Simulation summary

## YGa2AlAs4 (space group Pm)
AM05 results
remark: doubtful: the gap is so narrow that the bands may be inverted
directionally averaged hole effective mass (harmonic mean): 0.857 m_0

## cubic CsPbCl3 (space group Pm-3m)
MS2 results
directionally averaged hole effective mass (harmonic mean): 0.205 m_0
Hill-averaged shear modulus GH: 10.35 GPa
polycrystalline Young's modulus (Hill): 27.26 GPa
C11: 57.11 GPa
C12: 8.64 GPa
measured: shear modulus = 5.67 GPa (cubic perovskite, single crystal, 323 K, isotropic Hill average from single-crystal elastic constants, ultrasonic pulse)

## InAlO3 (space group R3c)
PBEsol results
directionally averaged hole effective mass (harmonic mean): 2.880 m_0

## PbFCl-type SrFCl, biaxially strained by +2.4% in the (001) plane
PBEsol results
remark: doubtful
directionally averaged hole effective mass (harmonic mean): 1.494 m_0

## KCuZrS3 (space group Cmcm), biaxially strained by -1% in the (100) plane
LDA results
directionally averaged hole effective mass (harmonic mean): 0.445 m_0
E(ε) − E(0): 1.639 meV/atom
average in-plane stress (tensile positive): -1.360 GPa

## defect chalcopyrite CdGa2Se4 (space group I-4), +4.5% biaxial strain in the (001) plane
mBJ results
directionally averaged hole effective mass (harmonic mean): 0.719 m_0

## HInO2 (space group Pmn21), -2.4% biaxial strain in the (001) plane
PBE results
remark: doubtful
directionally averaged hole effective mass (harmonic mean): 1.626 m_0

## Ga2Al3Sb2As3 (space group Cm)
PBEsol results
directionally averaged hole effective mass (harmonic mean): 0.103 m_0

## hexagonal perovskite RbNiCl3, -2.25% biaxial (0001) strain at constant perpendicular cell length
r2SCAN results
remark: doubtful
directionally averaged hole effective mass (harmonic mean): 1.304 m_0

## CO2 (space group P6222)
r2SCAN+D3(BJ) results
remark: doubtful
directionally averaged hole effective mass (harmonic mean): 1.727 m_0

## rock-salt MgS (space group Fm-3m)
PBE results
directionally averaged hole effective mass (harmonic mean): 0.498 m_0

## YAlO3 (space group R32)
r2SCAN results
remark: doubtful
directionally averaged hole effective mass (harmonic mean): 1.702 m_0